{"compound": "clean (111) surface of bixbyite In2O3", "system": "reaction In* + Al(CH3)3(g) → [1 Al in In's place]* + In(CH3)3(g) at a top In atom (originally bonded to 5 O), 1.78 nm² cell", "method": "HSE06-D3(BJ)//r2SCAN+rVV10", "remark": "not checked against measurements", "reaction energy for the conversion step [eV]": -1.54}
{"compound": "bare amorphous HfO2", "system": "reaction Hf* + 2 BBr3(g) → [2 B in Hf's place, with 2 Br adsorbed]* + HfBr4(g) at a top Hf atom (originally bonded to 5 O), 1.19 nm² cell", "method": "rev-vdW-DF2//r2SCAN+rVV10", "remark": "not checked against measurements; one patch of a glass that a learned potential made; the new atom lies far from the old one's site", "reaction energy for the conversion step [eV]": -4.38}